Calculated properties

BHCl(ads) → BH(ads) + Cl(ads) on the Rh(100) surface was studied in RPBE//rev-vdW-DF2 (remark: not checked against measurements), where its reaction energy (each species adsorbed separately) equals -1.14 eV.
Within rev-vdW-DF2, the reaction Ru(CH3CH(CH2)CH3)F4* + H* → RuF4* + CH3CH(CH3)CH3* on Al/Ru-terminated RuAl(110) (remark: this method puts whole depositions too far uphill) is found to have a reaction energy (each species adsorbed separately) of -0.39 eV.
Within optB88-vdW//rev-vdW-DF2, Al(CH3)3F_ads + MoF5_ads → Al(CH3)2F_ads + Mo(CH3)F5_ads over Mo(111) (remark: this method puts whole depositions too far uphill) is found to have a reaction energy (each species adsorbed separately) of -0.58 eV.
Al(CH3)Cl* → AlCl* + CH3* on Al-terminated Ni2Al3(10-11) was studied in optB88-vdW//rev-vdW-DF2 (remark: this method puts whole depositions too far uphill), where its reaction energy (each species adsorbed separately) equals -0.36 eV.
Within RPBE//rev-vdW-DF2, CF2O(ads) → CFO(ads) + F(ads) on the Ir(100) surface (remark: not checked against measurements) is found to have a reaction energy (each species adsorbed separately) of -0.83 eV.
the H2O* + Cl* → HCl* + OH* step on Al-terminated ZrAl3(110) with the D0₂₃ structure was studied in optB88-vdW//rev-vdW-DF2 (remark: not checked against measurements), where its reaction energy (each species adsorbed separately) equals 0.44 eV.
CH3N(CH3)CH2CH2NCH3* → CH3N(CH3)CH2CHNCH3* + H* on the Al-terminated NiAl(100) surface was studied in RPBE//rev-vdW-DF2 (remark: not checked against measurements), where its reaction energy (each species adsorbed separately) equals -0.53 eV.
Within rev-vdW-DF2//r2SCAN+rVV10, the reaction C3H7* → H* + C3H6(g) (β-hydride elimination; the group's β H atom goes to the Si atom that bore the alkyl) at the two atoms of one dimer (Si-C3H7 and Si-H) on silicon (001)-2x1 passivated with hydrogen except at the sites involved (2.36 nm² cell) (remark: not checked against measurements) is found to have a reaction energy (to the separated products) of 1.48 eV, a reaction energy (to the adsorbed products, before desorption) of 1.29 eV and a desorption energy of the gaseous product of 0.19 eV.